DFT results

[DFT-HSE06] wz-GaN with a cation-site Fe concentration of 16.7%, relaxed lattice parameters and positions (zero stress), one Ga40Fe8N48 SQS, no configurational averaging (remark: this method missed its lab check; an electronic state is unsure): calculated band gap (counting any defect levels) = 2.33 eV
[r2SCAN+rVV10] rutile TiO2 with 1 Sc for Ti and 1 P for Ti in 16 formula units, lowest arrangement found, stress-free, space group Fmm2 (remark: not checked against measurements): calculated band gap = 2.12 eV
[r2SCAN+rVV10] a parallel bilayer of MgBr2 in AbC BcA stacking, sites lettered from the bottom, anions in capitals (remark: not checked against measurements; the conduction edge is a shallow state that may depend on the vacuum's width): calculated band gap = 5.52 eV
[HSE06 on r2SCAN+rVV10 geometries] wurtzite AlN alloyed with Mg and Zr at 16.7% and 16.7% of the cation sites, respectively, (0001) thin film, in-plane biaxial strain -1%, one Al32Mg8Zr8N48 quasirandom supercell, homogeneous ferroelectric switching along the path through the planar h-BN-like configuration: calculated band gap (at the transition state) = 1.69 eV